First-principles data

crystal	space group	functional	result
SrPd2As2P2	Immm	DFT-r2SCAN	mean As–neighbor distance (4 nearest neighbors) 2.407 Å
InGa4AlAs3N3	P1, triclinic	DFT-r2SCAN	mean As–neighbor distance (4 nearest neighbors) 2.471 Å
BaSeAs2O8	C2/m, monoclinic	DFT-r2SCAN	mean As–neighbor distance (4 nearest neighbors) 1.705 Å
NaScAs2O7	C2	DFT-HSE06	mean As–neighbor distance (4 nearest neighbors) 1.691 Å
AgSi2As3	Cc, monoclinic	DFT-r2SCAN	mean As–neighbor distance (4 nearest neighbors) 2.441 Å
WMo3P6SbAs	Cm	DFT-r2SCAN	mean As–neighbor distance (4 nearest neighbors) 2.507 Å; mean Sb–neighbor distance (4 nearest neighbors) 2.632 Å
Rb2Cs2Au8As3P	C222, orthorhombic	DFT-r2SCAN	mean As–neighbor distance (4 nearest neighbors) 2.438 Å
In4Al4N2As5P	Cm, monoclinic	DFT-r2SCAN	mean As–neighbor distance (4 nearest neighbors) 2.517 Å; mean P–neighbor distance (4 nearest neighbors) 2.470 Å
Mo2As3	C2/m, monoclinic	DFT-r2SCAN	mean As–neighbor distance (4 nearest neighbors) 2.549 Å